Relaxed structures from a DFT study of Ta at the Σ13 (510)[001] symmetric tilt grain boundary in fcc Cu

They can include metastable forms and reference structures, such as a clean host or a free molecule. Learned potentials proposed many of the starting structures, and made any amorphous part.

A periodic cell (203 Cu and 1 Ta atoms), relaxed in r2SCAN with the first 36 atoms held:
204
Lattice="10.727 0 0 0 9.1162 0 0 0 24.288" pbc="T T T"
Cu 2.682 0.606 0
Cu 6.257 0.606 0
Cu 9.833 0.606 0
Cu 0.894 4.289 0
Cu 4.47 4.289 0
Cu 8.045 4.289 0
Cu 2.682 6.128 0
Cu 6.257 6.128 0
Cu 9.833 6.128 0
Cu 0.894 7.963 0
Cu 4.47 7.963 0
Cu 8.045 7.963 0
Cu 2.682 2.718 1.156
Cu 6.257 2.718 1.156
Cu 9.833 2.718 1.156
Cu 0.894 0.916 1.518
Cu 4.47 0.916 1.518
Cu 8.045 0.916 1.518
Cu 2.682 8.123 1.769
Cu 6.257 8.123 1.769
Cu 9.833 8.123 1.769
Cu 0.894 6.397 1.901
Cu 4.47 6.397 1.901
Cu 8.045 6.397 1.901
Cu 0.894 6.397 22.387
Cu 4.47 6.397 22.387
Cu 8.045 6.397 22.387
Cu 2.682 8.123 22.519
Cu 6.257 8.123 22.519
Cu 9.833 8.123 22.519
Cu 0.894 0.916 22.77
Cu 4.47 0.916 22.77
Cu 8.045 0.916 22.77
Cu 2.682 2.718 23.132
Cu 6.257 2.718 23.132
Cu 9.833 2.718 23.132
Cu 2.682 4.811 2.245
Cu 6.258 4.81 2.244
Cu 9.833 4.81 2.243
Cu 0.897 3.08 2.743
Cu 4.468 3.081 2.743
Cu 8.046 3.08 2.746
Cu 2.683 1.214 3.151
Cu 6.257 1.213 3.152
Cu 9.836 1.213 3.152
Cu 0.897 8.515 3.487
Cu 4.469 8.514 3.487
Cu 8.047 8.515 3.487
Cu 2.683 6.787 3.812
Cu 6.257 6.787 3.808
Cu 9.836 6.787 3.808
Cu 0.898 5.117 4.11
Cu 4.47 5.117 4.11
Cu 8.047 5.116 4.111
Cu 6.255 3.382 4.446
Cu 9.841 3.382 4.444
Cu 2.684 3.38 4.45
Cu 0.9 1.59 4.825
Cu 4.468 1.589 4.824
Cu 8.048 1.587 4.821
Cu 2.686 8.918 5.212
Cu 6.256 8.915 5.21
Cu 9.841 8.915 5.209
Cu 0.902 7.157 5.593
Cu 4.47 7.156 5.594
Cu 8.049 7.158 5.587
Cu 2.685 5.417 5.929
Cu 6.256 5.418 5.919
Cu 9.843 5.418 5.919
Cu 0.902 3.696 6.225
Cu 4.47 3.695 6.225
Cu 8.05 3.687 6.208
Cu 6.258 1.956 6.544
Cu 9.84 1.955 6.544
Cu 2.687 1.957 6.561
Cu 0.905 0.2 6.927
Cu 4.469 0.2 6.929
Cu 8.05 0.198 6.918
Cu 2.687 7.517 7.322
Cu 6.257 7.525 7.306
Cu 9.845 7.525 7.306
Cu 0.908 5.729 7.706
Cu 4.467 5.728 7.706
Cu 8.051 5.722 7.671
Cu 2.687 3.997 8.047
Cu 6.262 3.993 8.026
Cu 9.841 3.993 8.026
Cu 0.902 2.328 8.337
Cu 4.475 2.329 8.339
Cu 8.052 2.325 8.326
Cu 6.266 0.598 8.638
Cu 9.839 0.599 8.639
Cu 2.689 0.592 8.664
Cu 0.905 7.905 8.985
Cu 4.475 7.904 8.986
Cu 8.053 7.889 8.967
Cu 2.69 6.022 9.45
Cu 6.279 6.039 9.371
Cu 9.823 6.038 9.373
Cu 0.895 4.304 9.935
Cu 4.488 4.305 9.937
Cu 8.051 4.301 9.889
Cu 6.272 2.702 10.231
Cu 9.834 2.705 10.231
Cu 2.693 2.715 10.262
Cu 0.898 0.982 10.367
Cu 4.484 0.981 10.367
Cu 8.055 0.986 10.365
Cu 6.287 8.218 10.603
Cu 9.821 8.217 10.601
Cu 2.691 8.186 10.656
Cu 0.838 6.434 10.981
Cu 4.543 6.434 10.983
Cu 8.051 6.389 10.987
Cu 2.692 1.136 12.149
Cu 6.298 1.133 12.147
Cu 9.812 1.134 12.146
Cu 0.864 2.919 12.145
Cu 4.521 2.919 12.147
Cu 8.053 2.984 12.144
Ta 2.689 4.85 12.145
Cu 6.254 4.809 12.144
Cu 9.854 4.806 12.129
Cu 0.874 8.524 12.148
Cu 4.507 8.525 12.148
Cu 8.056 8.491 12.148
Cu 0.836 6.431 13.309
Cu 4.542 6.433 13.308
Cu 8.058 6.39 13.304
Cu 2.691 8.184 13.64
Cu 6.289 8.215 13.692
Cu 9.822 8.216 13.693
Cu 0.896 0.983 13.926
Cu 4.485 0.981 13.928
Cu 8.055 0.986 13.93
Cu 2.693 2.714 14.035
Cu 6.275 2.705 14.057
Cu 9.834 2.706 14.056
Cu 0.894 4.303 14.355
Cu 4.49 4.304 14.353
Cu 8.054 4.303 14.401
Cu 2.69 6.017 14.84
Cu 6.282 6.037 14.918
Cu 9.826 6.038 14.922
Cu 0.904 7.904 15.306
Cu 4.477 7.905 15.305
Cu 8.054 7.889 15.326
Cu 2.689 0.591 15.628
Cu 6.268 0.599 15.653
Cu 9.839 0.6 15.652
Cu 0.901 2.328 15.956
Cu 4.475 2.329 15.955
Cu 8.052 2.327 15.965
Cu 2.688 3.996 16.247
Cu 6.264 3.992 16.265
Cu 9.842 3.991 16.265
Cu 0.91 5.729 16.584
Cu 4.467 5.729 16.583
Cu 8.052 5.722 16.62
Cu 2.688 7.517 16.967
Cu 6.259 7.525 16.982
Cu 9.846 7.526 16.984
Cu 0.905 0.2 17.364
Cu 4.47 0.199 17.363
Cu 8.051 0.2 17.373
Cu 2.686 1.955 17.732
Cu 6.259 1.955 17.748
Cu 9.841 1.953 17.747
Cu 0.902 3.694 18.066
Cu 4.47 3.695 18.066
Cu 8.05 3.686 18.085
Cu 2.687 5.418 18.36
Cu 6.256 5.419 18.369
Cu 9.844 5.419 18.369
Cu 0.903 7.157 18.696
Cu 4.47 7.157 18.696
Cu 8.049 7.159 18.702
Cu 2.686 8.915 19.078
Cu 6.256 8.913 19.081
Cu 9.841 8.913 19.082
Cu 0.9 1.588 19.467
Cu 4.469 1.589 19.466
Cu 8.047 1.586 19.471
Cu 2.684 3.381 19.839
Cu 6.254 3.381 19.844
Cu 9.841 3.381 19.844
Cu 0.898 5.117 20.178
Cu 4.469 5.117 20.179
Cu 8.046 5.117 20.177
Cu 2.684 6.785 20.477
Cu 6.258 6.786 20.481
Cu 9.837 6.785 20.481
Cu 0.898 8.513 20.803
Cu 4.469 8.514 20.803
Cu 8.047 8.514 20.803
Cu 2.683 1.214 21.138
Cu 6.257 1.212 21.137
Cu 9.835 1.213 21.137
Cu 0.897 3.08 21.545
Cu 4.468 3.081 21.546
Cu 8.045 3.079 21.541
Cu 2.681 4.811 22.045
Cu 6.257 4.81 22.045
Cu 9.832 4.81 22.045

A periodic cell (203 Cu and 1 Ta atoms), relaxed in r2SCAN with the first 36 atoms held:
204
Lattice="10.727 0 0 0 9.1162 0 0 0 24.288" pbc="T T T"
Cu 2.682 0.606 0
Cu 6.257 0.606 0
Cu 9.833 0.606 0
Cu 0.894 4.289 0
Cu 4.47 4.289 0
Cu 8.045 4.289 0
Cu 2.682 6.128 0
Cu 6.257 6.128 0
Cu 9.833 6.128 0
Cu 0.894 7.963 0
Cu 4.47 7.963 0
Cu 8.045 7.963 0
Cu 2.682 2.718 1.156
Cu 6.257 2.718 1.156
Cu 9.833 2.718 1.156
Cu 0.894 0.916 1.518
Cu 4.47 0.916 1.518
Cu 8.045 0.916 1.518
Cu 2.682 8.123 1.769
Cu 6.257 8.123 1.769
Cu 9.833 8.123 1.769
Cu 0.894 6.397 1.901
Cu 4.47 6.397 1.901
Cu 8.045 6.397 1.901
Cu 0.894 6.397 22.387
Cu 4.47 6.397 22.387
Cu 8.045 6.397 22.387
Cu 2.682 8.123 22.519
Cu 6.257 8.123 22.519
Cu 9.833 8.123 22.519
Cu 0.894 0.916 22.77
Cu 4.47 0.916 22.77
Cu 8.045 0.916 22.77
Cu 2.682 2.718 23.132
Cu 6.257 2.718 23.132
Cu 9.833 2.718 23.132
Cu 2.681 4.811 2.237
Cu 6.258 4.811 2.241
Cu 9.834 4.811 2.238
Cu 0.895 3.079 2.744
Cu 4.47 3.082 2.74
Cu 8.047 3.082 2.74
Cu 2.679 1.214 3.15
Cu 6.258 1.216 3.149
Cu 9.835 1.214 3.15
Cu 0.894 8.517 3.479
Cu 4.47 8.515 3.482
Cu 8.047 8.516 3.482
Cu 2.681 6.787 3.801
Cu 6.259 6.789 3.804
Cu 9.834 6.787 3.801
Cu 0.895 5.116 4.106
Cu 4.47 5.119 4.104
Cu 8.048 5.118 4.105
Cu 2.684 3.383 4.443
Cu 6.259 3.383 4.439
Cu 9.834 3.382 4.443
Cu 0.895 1.585 4.824
Cu 4.466 1.588 4.815
Cu 8.053 1.588 4.815
Cu 2.682 8.915 5.205
Cu 6.26 8.921 5.203
Cu 9.838 8.915 5.207
Cu 0.897 7.166 5.576
Cu 4.469 7.164 5.58
Cu 8.051 7.163 5.581
Cu 2.683 5.423 5.91
Cu 6.26 5.422 5.91
Cu 9.836 5.425 5.91
Cu 0.896 3.691 6.213
Cu 4.475 3.691 6.207
Cu 8.046 3.693 6.208
Cu 2.682 1.954 6.546
Cu 6.261 1.957 6.528
Cu 9.838 1.954 6.548
Cu 0.898 0.195 6.932
Cu 4.469 0.205 6.919
Cu 8.053 0.204 6.918
Cu 2.684 7.528 7.308
Cu 6.261 7.538 7.291
Cu 9.841 7.527 7.31
Cu 0.898 5.747 7.668
Cu 4.473 5.732 7.668
Cu 8.048 5.736 7.673
Cu 2.693 4.002 8.008
Cu 6.261 3.995 8.022
Cu 9.829 4.005 8.005
Cu 0.897 2.316 8.324
Cu 4.479 2.328 8.32
Cu 8.045 2.328 8.319
Cu 6.262 0.612 8.633
Cu 2.689 0.59 8.655
Cu 9.837 0.589 8.655
Cu 0.901 7.89 8.996
Cu 4.475 7.903 8.968
Cu 8.051 7.907 8.967
Cu 6.254 6.052 9.343
Cu 2.712 6.045 9.384
Cu 9.817 6.043 9.395
Cu 0.898 4.325 9.805
Cu 4.485 4.314 9.893
Cu 8.033 4.316 9.89
Cu 2.7 2.716 10.212
Cu 6.263 2.713 10.242
Cu 9.825 2.715 10.206
Cu 0.902 0.976 10.38
Cu 4.478 0.989 10.368
Cu 8.051 0.989 10.368
Cu 2.701 8.188 10.635
Cu 6.262 8.245 10.59
Cu 9.83 8.182 10.638
Cu 0.916 6.364 10.977
Cu 4.537 6.423 10.977
Cu 7.966 6.431 10.966
Cu 9.729 4.907 11.966
Cu 2.804 4.897 12.098
Cu 2.715 1.131 12.156
Cu 9.817 1.129 12.154
Cu 6.268 1.158 12.153
Cu 4.471 2.978 12.151
Cu 8.07 2.982 12.155
Ta 0.895 3.06 12.159
Cu 6.269 4.806 12.162
Cu 0.903 8.473 12.154
Cu 4.506 8.504 12.152
Cu 8.027 8.502 12.151
Cu 0.888 6.307 13.285
Cu 4.516 6.404 13.306
Cu 8.049 6.39 13.295
Cu 2.698 8.166 13.657
Cu 6.272 8.209 13.697
Cu 9.836 8.171 13.659
Cu 0.905 0.963 13.931
Cu 4.486 0.978 13.934
Cu 8.05 0.978 13.935
Cu 2.709 2.701 14.098
Cu 6.268 2.716 14.055
Cu 9.829 2.695 14.107
Cu 4.486 4.306 14.403
Cu 8.055 4.302 14.412
Cu 0.907 4.301 14.515
Cu 2.698 6.028 14.9
Cu 6.277 6.028 14.908
Cu 9.837 6.031 14.918
Cu 0.904 7.866 15.29
Cu 4.479 7.886 15.314
Cu 8.057 7.882 15.314
Cu 2.695 0.572 15.64
Cu 9.838 0.569 15.644
Cu 6.267 0.593 15.654
Cu 0.904 2.301 15.984
Cu 4.488 2.319 15.976
Cu 8.046 2.316 15.98
Cu 2.702 3.992 16.293
Cu 6.267 3.989 16.272
Cu 9.833 3.991 16.295
Cu 0.905 5.735 16.638
Cu 4.483 5.725 16.609
Cu 8.05 5.726 16.617
Cu 2.69 7.513 16.979
Cu 6.266 7.52 16.985
Cu 9.845 7.515 16.985
Cu 0.902 0.179 17.359
Cu 4.475 0.192 17.368
Cu 8.053 0.189 17.368
Cu 2.689 1.942 17.747
Cu 9.84 1.94 17.747
Cu 6.264 1.945 17.761
Cu 0.901 3.683 18.087
Cu 4.48 3.685 18.086
Cu 8.047 3.684 18.087
Cu 2.693 5.416 18.383
Cu 6.263 5.416 18.379
Cu 9.837 5.417 18.384
Cu 0.901 7.159 18.718
Cu 4.475 7.155 18.707
Cu 8.051 7.155 18.708
Cu 2.688 8.905 19.082
Cu 6.262 8.909 19.082
Cu 9.838 8.905 19.084
Cu 0.898 1.576 19.468
Cu 4.469 1.58 19.474
Cu 8.053 1.579 19.474
Cu 2.687 3.375 19.849
Cu 9.835 3.375 19.848
Cu 6.26 3.376 19.851
Cu 0.897 5.112 20.186
Cu 4.472 5.114 20.187
Cu 8.047 5.114 20.186
Cu 2.685 6.782 20.49
Cu 6.26 6.783 20.486
Cu 9.836 6.782 20.489
Cu 0.897 8.513 20.81
Cu 4.473 8.511 20.806
Cu 8.046 8.511 20.807
Cu 2.682 1.209 21.139
Cu 6.259 1.21 21.139
Cu 9.837 1.209 21.138
Cu 0.895 3.076 21.544
Cu 4.47 3.078 21.548
Cu 8.046 3.078 21.547
Cu 6.257 4.809 22.049
Cu 2.681 4.809 22.053
Cu 9.833 4.809 22.052

A periodic cell (204 Cu and 1 Ta atoms), relaxed in r2SCAN with the first 36 atoms held:
205
Lattice="10.727 0 0 0 9.1162 0 0 0 24.288" pbc="T T T"
Cu 2.682 0.606 0
Cu 6.257 0.606 0
Cu 9.833 0.606 0
Cu 0.894 4.289 0
Cu 4.47 4.289 0
Cu 8.045 4.289 0
Cu 2.682 6.128 0
Cu 6.257 6.128 0
Cu 9.833 6.128 0
Cu 0.894 7.963 0
Cu 4.47 7.963 0
Cu 8.045 7.963 0
Cu 2.682 2.718 1.156
Cu 6.257 2.718 1.156
Cu 9.833 2.718 1.156
Cu 0.894 0.916 1.518
Cu 4.47 0.916 1.518
Cu 8.045 0.916 1.518
Cu 2.682 8.123 1.769
Cu 6.257 8.123 1.769
Cu 9.833 8.123 1.769
Cu 0.894 6.397 1.901
Cu 4.47 6.397 1.901
Cu 8.045 6.397 1.901
Cu 0.894 6.397 22.387
Cu 4.47 6.397 22.387
Cu 8.045 6.397 22.387
Cu 2.682 8.123 22.519
Cu 6.257 8.123 22.519
Cu 9.833 8.123 22.519
Cu 0.894 0.916 22.77
Cu 4.47 0.916 22.77
Cu 8.045 0.916 22.77
Cu 2.682 2.718 23.132
Cu 6.257 2.718 23.132
Cu 9.833 2.718 23.132
Cu 2.682 4.815 2.231
Cu 6.258 4.812 2.235
Cu 9.833 4.812 2.234
Cu 0.896 3.085 2.73
Cu 4.468 3.085 2.731
Cu 8.046 3.083 2.735
Cu 2.682 1.211 3.147
Cu 6.256 1.211 3.142
Cu 9.837 1.211 3.141
Cu 0.901 8.511 3.483
Cu 4.465 8.511 3.482
Cu 8.046 8.51 3.476
Cu 2.683 6.784 3.808
Cu 6.253 6.782 3.8
Cu 9.84 6.782 3.8
Cu 0.901 5.116 4.098
Cu 4.466 5.117 4.098
Cu 8.048 5.114 4.1
Cu 2.683 3.389 4.424
Cu 6.254 3.382 4.427
Cu 9.842 3.382 4.426
Cu 0.897 1.593 4.804
Cu 4.471 1.592 4.804
Cu 8.048 1.583 4.797
Cu 2.686 8.912 5.212
Cu 6.256 8.908 5.187
Cu 9.84 8.909 5.188
Cu 0.909 7.146 5.591
Cu 4.461 7.146 5.589
Cu 8.049 7.149 5.562
Cu 2.684 5.412 5.927
Cu 6.247 5.412 5.903
Cu 9.852 5.412 5.904
Cu 0.9 3.702 6.208
Cu 4.471 3.7 6.206
Cu 8.05 3.679 6.182
Cu 2.686 1.984 6.506
Cu 6.265 1.951 6.514
Cu 9.834 1.951 6.516
Cu 0.891 0.195 6.891
Cu 4.483 0.193 6.894
Cu 8.05 0.189 6.887
Cu 2.688 7.502 7.34
Cu 6.262 7.515 7.272
Cu 9.838 7.514 7.273
Cu 8.051 5.709 7.622
Cu 0.918 5.717 7.726
Cu 4.455 5.716 7.719
Cu 6.269 3.98 8.002
Cu 9.833 3.982 8.003
Cu 2.686 4.002 8.052
Cu 0.882 2.322 8.292
Cu 4.494 2.322 8.292
Cu 8.052 2.311 8.303
Cu 2.689 0.64 8.532
Cu 6.277 0.583 8.605
Cu 9.827 0.584 8.606
Cu 8.052 7.877 8.939
Cu 0.873 7.895 8.954
Cu 4.507 7.89 8.961
Cu 6.313 6.028 9.313
Cu 9.782 6.027 9.322
Cu 2.696 6.026 9.547
Cu 0.886 4.245 9.929
Cu 4.497 4.245 9.928
Cu 8.049 4.292 9.873
Cu 2.693 2.64 10.176
Cu 6.311 2.67 10.209
Cu 9.794 2.674 10.209
Cu 8.054 0.94 10.34
Cu 0.856 0.987 10.335
Cu 4.524 0.984 10.335
Cu 2.689 8.425 10.447
Cu 6.29 8.209 10.593
Cu 9.818 8.207 10.591
Cu 0.706 6.371 10.956
Cu 4.687 6.36 10.975
Cu 8.041 6.377 10.979
Cu 6.327 1.077 12.148
Cu 9.783 1.079 12.146
Cu 2.694 1.203 12.149
Cu 0.745 2.851 12.144
Cu 4.643 2.854 12.146
Cu 8.053 2.908 12.145
Ta 2.691 4.498 12.148
Cu 9.764 4.745 12.09
Cu 2.688 6.903 12.147
Cu 0.907 8.527 12.149
Cu 4.475 8.525 12.148
Cu 8.057 8.453 12.148
Cu 6.347 4.752 12.166
Cu 0.686 6.355 13.313
Cu 4.676 6.367 13.331
Cu 8.074 6.374 13.31
Cu 6.294 8.203 13.702
Cu 9.82 8.209 13.703
Cu 2.694 8.423 13.849
Cu 8.056 0.94 13.955
Cu 0.858 0.985 13.959
Cu 4.529 0.985 13.959
Cu 2.693 2.638 14.12
Cu 6.314 2.676 14.079
Cu 9.799 2.674 14.078
Cu 0.887 4.243 14.364
Cu 4.497 4.245 14.361
Cu 8.059 4.293 14.417
Cu 2.683 6.024 14.74
Cu 6.326 6.024 14.967
Cu 9.793 6.029 14.983
Cu 0.874 7.888 15.332
Cu 4.51 7.894 15.335
Cu 8.056 7.875 15.353
Cu 6.28 0.584 15.685
Cu 9.829 0.584 15.686
Cu 2.69 0.639 15.761
Cu 0.884 2.321 16.002
Cu 4.495 2.322 16.001
Cu 8.054 2.313 15.988
Cu 2.69 4.002 16.242
Cu 6.273 3.98 16.288
Cu 9.836 3.978 16.288
Cu 0.923 5.716 16.571
Cu 4.458 5.717 16.562
Cu 8.053 5.708 16.671
Cu 2.689 7.502 16.95
Cu 6.266 7.513 17.015
Cu 9.841 7.516 17.02
Cu 0.892 0.192 17.398
Cu 4.485 0.192 17.399
Cu 8.052 0.19 17.403
Cu 6.266 1.95 17.776
Cu 9.835 1.948 17.777
Cu 2.687 1.982 17.786
Cu 0.902 3.7 18.084
Cu 4.473 3.701 18.084
Cu 8.051 3.678 18.11
Cu 2.69 5.412 18.363
Cu 6.247 5.412 18.384
Cu 9.854 5.411 18.384
Cu 0.912 7.146 18.701
Cu 4.463 7.146 18.699
Cu 8.05 7.151 18.727
Cu 2.686 8.91 19.078
Cu 6.258 8.906 19.103
Cu 9.841 8.906 19.105
Cu 0.897 1.591 19.487
Cu 4.472 1.592 19.486
Cu 8.048 1.582 19.494
Cu 2.685 3.389 19.866
Cu 6.253 3.382 19.862
Cu 9.842 3.382 19.863
Cu 0.902 5.117 20.191
Cu 4.467 5.117 20.192
Cu 8.046 5.116 20.188
Cu 2.685 6.783 20.482
Cu 6.254 6.781 20.489
Cu 9.841 6.781 20.489
Cu 0.902 8.509 20.807
Cu 4.466 8.51 20.806
Cu 8.047 8.509 20.814
Cu 2.684 1.211 21.142
Cu 6.256 1.211 21.147
Cu 9.836 1.211 21.148
Cu 0.897 3.084 21.557
Cu 4.469 3.085 21.558
Cu 8.045 3.082 21.552
Cu 2.681 4.814 22.058
Cu 6.257 4.811 22.055
Cu 9.832 4.812 22.054

A periodic cell (203 Cu and 1 Ta atoms), relaxed in r2SCAN with the first 36 atoms held:
204
Lattice="10.727 0 0 0 9.1162 0 0 0 24.288" pbc="T T T"
Cu 2.682 0.606 0
Cu 6.257 0.606 0
Cu 9.833 0.606 0
Cu 0.894 4.289 0
Cu 4.47 4.289 0
Cu 8.045 4.289 0
Cu 2.682 6.128 0
Cu 6.257 6.128 0
Cu 9.833 6.128 0
Cu 0.894 7.963 0
Cu 4.47 7.963 0
Cu 8.045 7.963 0
Cu 2.682 2.718 1.156
Cu 6.257 2.718 1.156
Cu 9.833 2.718 1.156
Cu 0.894 0.916 1.518
Cu 4.47 0.916 1.518
Cu 8.045 0.916 1.518
Cu 2.682 8.123 1.769
Cu 6.257 8.123 1.769
Cu 9.833 8.123 1.769
Cu 0.894 6.397 1.901
Cu 4.47 6.397 1.901
Cu 8.045 6.397 1.901
Cu 0.894 6.397 22.387
Cu 4.47 6.397 22.387
Cu 8.045 6.397 22.387
Cu 2.682 8.123 22.519
Cu 6.257 8.123 22.519
Cu 9.833 8.123 22.519
Cu 0.894 0.916 22.77
Cu 4.47 0.916 22.77
Cu 8.045 0.916 22.77
Cu 2.682 2.718 23.132
Cu 6.257 2.718 23.132
Cu 9.833 2.718 23.132
Cu 2.682 4.809 2.244
Cu 6.256 4.81 2.24
Cu 9.834 4.81 2.241
Cu 0.896 3.079 2.744
Cu 4.471 3.079 2.745
Cu 8.046 3.079 2.742
Cu 6.252 1.212 3.148
Cu 9.84 1.211 3.147
Cu 2.683 1.211 3.154
Cu 0.897 8.514 3.486
Cu 4.469 8.514 3.486
Cu 8.046 8.517 3.482
Cu 2.684 6.792 3.797
Cu 6.255 6.789 3.803
Cu 9.836 6.789 3.802
Cu 0.895 5.117 4.105
Cu 4.472 5.116 4.106
Cu 8.046 5.117 4.101
Cu 2.684 3.375 4.448
Cu 6.26 3.378 4.441
Cu 9.835 3.378 4.44
Cu 0.9 1.585 4.828
Cu 4.468 1.585 4.828
Cu 8.049 1.581 4.807
Cu 2.685 8.912 5.22
Cu 6.255 8.917 5.206
Cu 9.841 8.915 5.205
Cu 0.901 7.159 5.589
Cu 4.471 7.158 5.59
Cu 8.048 7.162 5.572
Cu 2.685 5.428 5.891
Cu 6.261 5.419 5.906
Cu 9.836 5.421 5.905
Cu 0.889 3.691 6.21
Cu 4.482 3.69 6.21
Cu 8.049 3.685 6.204
Cu 6.271 1.948 6.538
Cu 9.828 1.947 6.538
Cu 2.685 1.95 6.559
Cu 0.901 0.191 6.935
Cu 4.473 0.191 6.935
Cu 8.05 0.195 6.919
Cu 2.687 7.503 7.327
Cu 6.265 7.527 7.297
Cu 9.836 7.53 7.296
Cu 0.89 5.737 7.687
Cu 4.483 5.737 7.688
Cu 8.05 5.737 7.656
Cu 2.687 4.027 7.971
Cu 6.288 3.999 8.014
Cu 9.811 3.999 8.013
Cu 0.883 2.328 8.33
Cu 4.495 2.328 8.331
Cu 8.05 2.31 8.334
Cu 6.264 0.584 8.65
Cu 9.839 0.585 8.649
Cu 2.692 0.585 8.67
Cu 0.9 7.884 8.994
Cu 4.477 7.883 8.995
Cu 8.052 7.916 8.982
Cu 2.686 5.973 9.449
Cu 6.311 6.085 9.361
Cu 9.789 6.085 9.361
Cu 8.053 4.306 9.893
Cu 0.752 4.354 9.876
Cu 4.619 4.354 9.877
Cu 6.293 2.684 10.249
Cu 9.812 2.679 10.246
Ta 2.687 2.788 10.269
Cu 0.868 0.946 10.391
Cu 4.514 0.948 10.392
Cu 8.052 0.958 10.383
Cu 2.689 8.173 10.64
Cu 6.278 8.182 10.646
Cu 9.828 8.184 10.646
Cu 0.863 6.398 11.002
Cu 4.511 6.396 11.003
Cu 8.05 6.379 11.013
Cu 2.692 1.11 12.203
Cu 6.274 1.136 12.173
Cu 9.834 1.136 12.173
Cu 0.855 2.99 12.189
Cu 4.523 2.987 12.187
Cu 8.053 2.966 12.16
Cu 2.689 4.825 12.159
Cu 6.293 4.821 12.215
Cu 9.812 4.821 12.198
Cu 0.901 8.489 12.172
Cu 4.481 8.489 12.172
Cu 8.054 8.5 12.169
Cu 0.906 6.381 13.319
Cu 4.477 6.384 13.322
Cu 8.057 6.396 13.325
Cu 2.691 8.156 13.693
Cu 6.27 8.183 13.687
Cu 9.839 8.183 13.685
Cu 0.895 0.98 13.938
Cu 4.485 0.98 13.939
Cu 8.054 0.973 13.941
Cu 2.691 2.731 14.047
Cu 6.284 2.7 14.086
Cu 9.825 2.7 14.087
Cu 0.887 4.297 14.427
Cu 4.497 4.297 14.425
Cu 8.056 4.3 14.403
Cu 2.691 6.011 14.918
Cu 6.269 6.026 14.911
Cu 9.842 6.027 14.912
Cu 0.899 7.892 15.317
Cu 4.481 7.892 15.318
Cu 8.054 7.89 15.323
Cu 2.688 0.591 15.636
Cu 9.84 0.588 15.65
Cu 6.266 0.59 15.651
Cu 0.902 2.321 15.97
Cu 4.476 2.322 15.971
Cu 8.053 2.318 15.981
Cu 2.689 3.982 16.278
Cu 6.27 3.99 16.28
Cu 9.836 3.99 16.281
Cu 0.901 5.727 16.614
Cu 4.478 5.726 16.613
Cu 8.053 5.726 16.612
Cu 2.688 7.521 16.984
Cu 6.263 7.519 16.987
Cu 9.841 7.519 16.986
Cu 0.9 0.194 17.371
Cu 4.474 0.194 17.371
Cu 8.051 0.194 17.372
Cu 2.688 1.942 17.749
Cu 6.259 1.947 17.753
Cu 9.841 1.946 17.753
Cu 0.898 3.687 18.084
Cu 4.476 3.688 18.084
Cu 8.05 3.686 18.086
Cu 2.687 5.415 18.376
Cu 6.263 5.417 18.379
Cu 9.838 5.417 18.379
Cu 0.899 7.154 18.709
Cu 4.473 7.154 18.708
Cu 8.049 7.156 18.707
Cu 2.685 8.909 19.086
Cu 6.262 8.909 19.085
Cu 9.835 8.909 19.085
Cu 0.898 1.584 19.473
Cu 4.471 1.584 19.474
Cu 8.047 1.582 19.473
Cu 2.684 3.377 19.847
Cu 6.26 3.377 19.851
Cu 9.834 3.378 19.85
Cu 0.895 5.114 20.186
Cu 4.472 5.115 20.186
Cu 8.047 5.115 20.185
Cu 2.684 6.782 20.485
Cu 6.26 6.783 20.486
Cu 9.835 6.784 20.486
Cu 0.896 8.514 20.805
Cu 4.472 8.513 20.805
Cu 8.046 8.511 20.808
Cu 2.683 1.21 21.141
Cu 6.259 1.211 21.139
Cu 9.834 1.211 21.139
Cu 0.895 3.079 21.547
Cu 4.47 3.079 21.548
Cu 8.046 3.079 21.549
Cu 2.681 4.809 22.048
Cu 6.257 4.809 22.051
Cu 9.832 4.81 22.051
